HSE06 hybrid DFT gives P incorporated on the N sublattice in beta-Si3N4 in P63/m, no. 176 (charge +1, spin 1/2, on the N site with 3 Si at a mean 1.73 Å, about C3h symmetry, nucleus: N with 3 Si at 1.73 Å, 5.77 Å from the atom with the most spin, mean of 2 alike) (remark: this charge is never the stable one) an isotropic ¹⁴N hyperfine coupling a of 0.52 MHz, an axial ¹⁴N hyperfine coupling b (A∥ = a + 2b) of 0.33 MHz, a quadrupole coupling eQVzz/h of ¹⁴N of -2.22 MHz, a field-gradient asymmetry η of 0.00, a net spin on the atom (in its Voronoi cell) of 0.006 electrons and a net p spin on the atom (in its PAW sphere) of 0.004 electrons.